compound, symmetry, system, functional, remark, result
Fe14CoGe, Cmmm, "(001) surface, ending in Fe2CoGe over 4 Fe", r2SCAN, -, work function Φ 4.58 eV
orthorhombic Sm3Os(010) surface, #62, "top layer Sm, then SmOs", r2SCAN, -, "surface relaxation Δz of the outer Sm atoms (relative to the slab center, outward positive) -0.11 angstrom"
Mg4SnSe6, Cc, "Sn vacancy, in the growth that favours it most", r2SCAN+rVV10 with HSE06 band edges, further charges may be stable, "formation energy (charge +2, Fermi level at VBM) -0.97 eV; formation energy (charge +1, Fermi level at VBM) -0.15 eV; formation energy (charge 0, Fermi level at VBM) 0.61 eV; formation energy (charge -1, Fermi level at VBM) 2.51 eV; formation energy (charge -2, Fermi level at VBM) 4.34 eV; formation energy (charge -3, Fermi level at VBM) 7.13 eV"
NiPdGe, P4/nmm, "(101) surface, ending in Pd over Ni", r2SCAN, -, work function Φ 4.68 eV
hexagonal RbMgF3, #194, interstitial H, r2SCAN with HSE06 band edges, -, (+1/-1) transition level above the valence band 6.71 eV; (+1/-1) transition level below the conduction band 2.59 eV
Er2Pd2In, P4/mbm, "(110) surface, ending in half a plane of In over Er", r2SCAN, -, mean in-plane tensile surface stress 1.1 N/m
trigonal ordered Cd0.2Zn0.8S, #156, "Cd-site In, Wyckoff site 1a, x = 0, y = 0, z = 0", r2SCAN with HSE06 band edges, further charges may be stable, no. of unpaired e⁻ (charge +1) 0.00; no. of unpaired e⁻ (charge 0) 1
paralstonite Ba0.5Ca0.5CO3, -, -, r2SCAN with HSE06 band edges, only lower bounds, n-type Fermi-level limit below the conduction band edge 1.28 eV
tetragonal Ti8GaC4(001) surface, #87, "top layer Ti8GaC4, then Ti8GaC4", r2SCAN, -, E_surf 2.83 J m-2
B4 ZnO, -, O-site S paired with Zn-site Mg, PBE0, -, (+2/0) transition level above the valence band 0.43 eV
wurtzite AlN, -, Al-site Zn paired with Al-site Hf, r2SCAN, -, (+1/0) donor level above the valence band 0.07 eV; (0/-1) acceptor level above the valence band 4.78 eV
Zn2P2S6, C2/m, "N on S's site, site 8j at 0.25 0.33 0.25", r2SCAN+rVV10 with HSE06 band edges, further charges may be stable, (+1/-1) transition level above the valence band 0.53 eV; (+1/-1) transition level below the conduction band 2.65 eV